Compound, System, Functional, Remark, Result
Mg at the Ir/TiN coincidence phase boundary with (111) planes facing each other and Ti-terminated TiN, "one solute per 1.02 nm² of interface, lattice-matched at 16:13 surface cells with a 13.9° twist, mismatch strain of 0.8% and 0.8% taken up by TiN", r²SCAN, "this method missed its lab check; an idealized interface, with no sites tried inside the TiN; the conductor would break within itself first", "free-surface minus interface segregation energy per solute atom (Rice-Wang, negative = embrittling), with the solute on the Ir fracture surface -0.81 eV; ΔW_sep (solute on the Ir fracture surface) -0.13 J/m²"
"H at the Cu/β-Si3N4 coincidence phase boundary, (111) plane of Cu against (0001) plane of β-Si3N4", "one solute per 0.50 nm² of interface, lattice-matched at 9:1 surface cells with a 0° twist, mismatch strain of -0.3% and -0.3% taken up by Si3N4", GGA-PBEsol, "the same calculation in r2SCAN missed its lab check; an idealized interface, with no sites tried inside the Si3N4; the conductor would break within itself first; the fracture surfaces are metastable; holds only for this coverage, as the guest rebuilds the face; includes a transfer of charge that parted faces wouldn't have", "Rice-Wang change in work of separation per solute atom, solute on the Si3N4 fracture surface (negative if embrittling) -1.36 eV"
Ta substituting for Si at the coincidence interface of Si-terminated CoSi2(111) with Ta-terminated WC-type TaN(0001), "one solute per 0.86 nm² of interface, lattice-matched at 7:12 surface cells with a 10.9° twist, mismatch strain of -2.2% and -2.2% taken up by TaN", r²SCAN, "this method missed its lab check; an idealized interface, with no sites tried inside the TaN; the conductor would break within itself first", "Rice-Wang change in work of separation per solute atom, solute on the CoSi2 fracture surface (negative if embrittling) 0.16 eV; ΔW_sep/A, solute on the CoSi2 fracture surface 0.03 J/m²"
Co on the Si site at the (114)[1-10] symmetric tilt grain boundary in C11b MoSi2, one impurity atom per 0.81 nm², GGA-PBEsol, not checked against measurements; the fracture surfaces are metastable, "change in Griffith work of interfacial separation per solute atom (Rice-Wang, negative if embrittling), solute at the energetically preferred site on either fracture surface 1.51 eV"
fluorine at the coincidence interface joining Cu(111) to a graphene bilayer, "1 solute per 0.66 nm², 12:13 surface-cell coincidence, twist 16.1°, graphene strain -1.5% and -1.5%", r²SCAN+rVV10, "the same calculation in r2SCAN missed its lab check; an idealized interface, with no sites tried inside the graphene", "segregation-induced change in the ideal work of separation per solute atom left on the graphene side (Rice-Wang, negative = embrittling) 2.10 eV; solute-induced change in the work of separation per unit area (solute on the graphene fracture surface) 0.51 J/m²"
Ru substituting for Si at the coincidence interface of tetragonal WSi2(110) with Ti-terminated TiN(111), "one solute per 0.71 nm² of interface, lattice-matched at 4:9 surface cells with a 0.2° twist, mismatch strain of 1.2% and 0.4% taken up by TiN", r²SCAN, "this method missed its lab check; an idealized interface, with no sites tried inside the TiN; the conductor would break within itself first", "Rice-Wang change in work of separation per solute atom, solute on the WSi2 fracture surface (negative if embrittling) -1.00 eV; ΔW_sep/A, solute on the WSi2 fracture surface -0.23 J/m²"
ruthenium at the coincidence interface joining Rh(111) to a graphene bilayer, "1 solute per 0.81 nm², 13:16 surface-cell coincidence, twist 13.9°, graphene strain -1.6% and -1.6%", rev-vdW-DF2, "the same calculation in r2SCAN missed its lab check; an idealized interface, with no sites tried inside the graphene", "segregation-induced change in the ideal work of separation per solute atom left on the graphene side (Rice-Wang, negative = embrittling) 5.51 eV"
Mo_Al at the CSL interface between NiAl(110) and bcc Ta(110), "A = 0.70 nm² per solute, coincidence lattice of 2:3 surface meshes, azimuthal rotation 0°, Ta strained by 0.1% and 0.1%", RPBE, "the same calculation in r2SCAN missed its lab check; an idealized interface, with no sites tried inside the Ta; the conductor would break within itself first", "Rice-Wang change in work of separation per solute atom, solute on the NiAl fracture surface (negative if embrittling) 0.31 eV"
As-for-Si substitution at the coincidence interface of Ta-terminated TaN(0001) (WC structure type) on Pnma NiSi(010), "one solute per 1.42 nm² of interface, lattice-matched at 5:19 surface cells with a 7.4° twist, mismatch strain of 3.5% and -3% taken up by TaN", RPBE, "the same calculation in r2SCAN missed its lab check; an idealized interface, with no sites tried inside the TaN; the conductor would break within itself first", "Rice-Wang change in work of separation per solute atom, solute on the TaN fracture surface (negative if embrittling) -2.50 eV"
Zr at the coincidence interface of Rh(111) with Ti-terminated TiN(111), "one solute atom per 1.00 nm², matched at 16:13 surface cells, rotated by 13.9°, TiN strained by -0.4% and -0.4%", GGA-PBEsol, "the same calculation in r2SCAN missed its lab check; an idealized interface, with no sites tried inside the TiN; the conductor would break within itself first", "free-surface minus interface segregation energy per solute atom (Rice-Wang, negative = embrittling), with the solute on the Rh fracture surface -0.39 eV"
Cl substituting for Co at the coincidence interface of B20 CoSi(001) with TiN(001), "one solute atom per 0.77 nm², matched at 4:9 surface cells, rotated by 0°, TiN strained by -2.4% and -2.4%", GGA-PBEsol, "the same calculation in r2SCAN missed its lab check; an idealized interface, with no sites tried inside the TiN; the interface was relaxed in a higher electronic state", "Rice-Wang change in work of separation per solute atom, solute on the TiN fracture surface (negative if embrittling) -3.44 eV"
interstitial O at the (110) twin boundary in NiSi with the MnP structure, one impurity atom per 0.68 nm², GGA-PBEsol, not checked against measurements; may depend strongly on the coverage; the fracture surfaces are metastable, "change in Griffith work of interfacial separation per solute atom (Rice-Wang, negative if embrittling), solute at the energetically preferred site on either fracture surface -3.41 eV"
Au-doped Σ5 (001) twist grain boundary in bcc Mo, one impurity atom per 0.99 nm², GGA-PBEsol, only its sign in r2SCAN was checked against measurements, "Rice-Wang change in work of separation per solute atom, solute left in its as-cleaved position (negative if embrittling) -1.40 eV"
Ag substituting for Al at the Σ3 (111)[1-10] symmetric tilt grain boundary in CsCl-type IrAl, one solute atom per 0.62 nm², r²SCAN, not checked against measurements; the fracture surfaces are metastable, "change in Griffith work of interfacial separation per solute atom (Rice-Wang, negative if embrittling), solute at the energetically preferred site on either fracture surface 0.06 eV; solute-induced change in work of separation, with the solute at its most stable site on either fracture surface 0.02 J/m²; E_seg^FS (substitutional in bulk IrAl → lowest-energy site on either fracture surface, negative = bound) -0.47 eV"
"Pd at the Mo/β-Si3N4 coincidence phase boundary, (110) plane of Mo against (0001) plane of β-Si3N4", "one solute per 1.05 nm² of interface, lattice-matched at 15:2 surface cells with a 19.5° twist, mismatch strain of 3.6% and 1.5% taken up by Si3N4", GGA-PBEsol, "the same calculation in r2SCAN missed its lab check; an idealized interface, with no sites tried inside the Si3N4; the fracture surfaces are metastable", "free-surface minus interface segregation energy per solute atom (Rice-Wang, negative = embrittling), with the solute on the Mo fracture surface 0.48 eV"
P at the Σ9 (111)/(-1-15)[1-10] ATGB of fcc Cu, one impurity atom per 1.00 nm², r²SCAN, only its sign was checked against measurements, "change in Griffith work of interfacial separation per solute atom (Rice-Wang, negative if embrittling), solute at the energetically preferred site on either fracture surface -0.77 eV; solute-induced change in work of separation, with the solute at its most stable site on either fracture surface -0.12 J/m²"
Rh solute at the (10-12)[1-210] symmetrical tilt grain boundary in hcp Ru, one impurity atom per 0.69 nm², r²SCAN, only its sign was checked against measurements, "Rice-Wang change in work of separation per solute atom, solute left in its as-cleaved position (negative if embrittling) -0.07 eV; W_sep(segregated) − W_sep(clean), as-cleaved solute position -0.02 J/m²"
N at the Σ5 (310)[001] symmetric tilt grain boundary in fcc Au, one solute atom per 0.54 nm², r²SCAN, only its sign was checked against measurements, "change in Griffith work of interfacial separation per solute atom (Rice-Wang, negative if embrittling), solute at the energetically preferred site on either fracture surface -0.65 eV; solute-induced change in work of separation, with the solute at its most stable site on either fracture surface -0.19 J/m²"
Pd at the coincidence interface of Mo(110) with N-terminated TiN(111), "one solute atom per 0.98 nm², matched at 14:13 surface cells, rotated by 0.8°, TiN strained by 0.2% and -2.7%", GGA-PBEsol, "the same calculation in r2SCAN missed its lab check; an idealized interface, with no sites tried inside the TiN; the fracture surfaces are metastable", "free-surface minus interface segregation energy per solute atom (Rice-Wang, negative = embrittling), with the solute on the Mo fracture surface -1.01 eV"
chlorine on Si sites in the tetragonal MoSi2(110) / N-terminated WC-type TaN(0001) coincidence interface, "one solute per 0.71 nm² of interface, lattice-matched at 4:9 surface cells with a 0.1° twist, mismatch strain of 2.8% and 2.5% taken up by TaN", RPBE, "the same calculation in r2SCAN missed its lab check; an idealized interface, with no sites tried inside the TaN; the fracture surfaces are metastable", "Rice-Wang change in work of separation per solute atom, solute on the MoSi2 fracture surface (negative if embrittling) -4.31 eV"
"Ru at the Ir/β-Si3N4 coincidence phase boundary, (111) plane of Ir against (0001) plane of β-Si3N4", "one solute per 1.60 nm² of interface, lattice-matched at 25:3 surface cells with a 30° twist, mismatch strain of 3.2% and 3.2% taken up by Si3N4", r²SCAN, "this method missed its lab check; an idealized interface, with no sites tried inside the Si3N4; the fracture surfaces are metastable", "free-surface minus interface segregation energy per solute atom (Rice-Wang, negative = embrittling), with the solute on the Ir fracture surface -0.04 eV; ΔW_sep (solute on the Ir fracture surface) 0.00 J/m²"
Ir (fcc) sigma-9 (114)[1-10] symmetric tilt boundary containing W, one impurity atom per 1.25 nm², GGA-PBEsol, only its sign in r2SCAN was checked against measurements; the parted cell's thin grains changed as it relaxed, "change in Griffith work of interfacial separation per solute atom (Rice-Wang, negative if embrittling), solute at the energetically preferred site on either fracture surface 0.06 eV"
W substituting for Cu at the (211) twin boundary in θ-CuAl2, one solute atom per 0.74 nm², GGA-PBEsol, not checked against measurements; may depend strongly on the coverage, "Rice-Wang change in work of separation per solute atom, solute left in its as-cleaved position (negative if embrittling) 0.21 eV"
Mn_Cu at the Al-terminated θ-CuAl2(001)/N-terminated WC-type TaN(0001) coincidence interface, "one solute per 1.08 nm² of interface, lattice-matched at 3:15 surface cells with a 15° twist, mismatch strain of 0.1% and -3.7% taken up by TaN", RPBE, "the same calculation in r2SCAN missed its lab check; an idealized interface, with no sites tried inside the TaN; the fracture surfaces are metastable; the conductor would break within itself first", "Rice-Wang change in work of separation per solute atom, solute on the CuAl2 fracture surface (negative if embrittling) -0.05 eV"
Zr_Al at the Σ5 (310)[001] STGB of CsCl-type RhAl, one impurity atom per 0.84 nm², GGA-PBEsol, not checked against measurements, "Rice-Wang change in work of separation per solute atom, solute left in its as-cleaved position (negative if embrittling) 0.20 eV"
Hf at the Cu(111)/TaN(0001) coincidence interface with N-terminated WC-type TaN, "one solute per 0.66 nm² of interface, lattice-matched at 4:3 surface cells with a 30° twist, mismatch strain of -0.6% and -0.6% taken up by TaN", GGA-PBEsol, "the same calculation in r2SCAN missed its lab check; an idealized interface, with no sites tried inside the TaN; may depend strongly on the coverage; the two sides sheared, so it depends on the coverage; the fracture surfaces are metastable", "Rice-Wang change in work of separation per solute atom, solute on the TaN fracture surface (negative if embrittling) -0.88 eV"
Ag at the coincidence-site-lattice interface Ru(0001)/bcc Ta(110), "A = 0.76 nm² per solute, coincidence lattice of 6:5 surface meshes, azimuthal rotation 19.5°, Ta strained by 0.2% and -1.8%", r²SCAN, "this method missed its lab check; an idealized interface, with no sites tried inside the Ta; the conductor would break within itself first", "free-surface minus interface segregation energy per solute atom (Rice-Wang, negative = embrittling), with the solute on the Ru fracture surface -1.26 eV; ΔW_sep (solute on the Ru fracture surface) -0.27 J/m²"
substitutional Mn_Al at the coincidence boundary between Al3Sc (111) and Si-terminated 3C-SiC (111), "one solute per 1.16 nm² of interface, lattice-matched at 4:13 surface cells with a 13.9° twist, mismatch strain of 4.1% and 4.1% taken up by SiC", r²SCAN, "this method missed its lab check; an idealized interface, with no sites tried inside the SiC; the conductor would break within itself first", "Rice-Wang change in work of separation per solute atom, solute on the Al3Sc fracture surface (negative if embrittling) 0.63 eV; ΔW_sep/A, solute on the Al3Sc fracture surface 0.09 J/m²"
O segregated to the coincidence interface between Cu(111) and Mo(110), "A = 1.11 nm² per solute, coincidence lattice of 10:8 surface meshes, azimuthal rotation 5.3°, Mo strained by 0.3% and -1.7%", RPBE, "the same calculation in r2SCAN missed its lab check; an idealized interface, with no sites tried inside the Mo; the conductor would break within itself first", "free-surface minus interface segregation energy per solute atom (Rice-Wang, negative = embrittling), with the solute on the Mo fracture surface -2.58 eV"
interfacial Sn at coincident W(001)/TiN(001), "one solute per 0.80 nm² of interface, lattice-matched at 8:9 surface cells with a 45° twist, mismatch strain of -0.2% and -0.2% taken up by TiN", GGA-PBEsol, "the same calculation in r2SCAN missed its lab check; an idealized interface, with no sites tried inside the TiN", "free-surface minus interface segregation energy per solute atom (Rice-Wang, negative = embrittling), with the solute on the W fracture surface -2.37 eV"
Sb substituting for Si at the coincidence interface of tetragonal MoSi2(110) with N-terminated TiN(111), "one solute atom per 0.71 nm², matched at 4:9 surface cells, rotated by 0.1°, TiN strained by 0.9% and 0.6%", r²SCAN, "this method missed its lab check; an idealized interface, with no sites tried inside the TiN; the fracture surfaces are metastable", "Rice-Wang change in work of separation per solute atom, solute on the TiN fracture surface (negative if embrittling) 0.03 eV; ΔW_sep/A, solute on the TiN fracture surface 0.01 J/m²"
C substituting for Si at the coincidence interface of Si-terminated CoSi2(111) with bcc Ta(110), "one solute atom per 1.22 nm², matched at 5:8 surface cells, rotated by 24.7°, Ta strained by 0.5% and -1.5%", GGA-PBEsol, "the same calculation in r2SCAN missed its lab check; an idealized interface, with no sites tried inside the Ta; the conductor would break within itself first", "free-surface minus interface segregation energy per solute atom (Rice-Wang, negative = embrittling), with the solute on the Ta fracture surface -0.64 eV"